rock-salt ZnTe in Fm-3m by HSE06 hybrid DFT (remark: doubtful: it includes the strain energy of another functional's geometry) -> energy relative to the zinc blende structure 348.7 meV/atom
Ge1 Si1 in P3̄m1 by DFT (PBEsol) -> energy relative to the zinc blende structure 10.08 meV/atom